With PET-OMat-S (machine-learned potential), we obtain for BP (space group P6_3/mmc) (at 2 GPa) a minimum optical phonon frequency ω_min at the Γ point (imaginary modes negative) of -467.4 1/cm.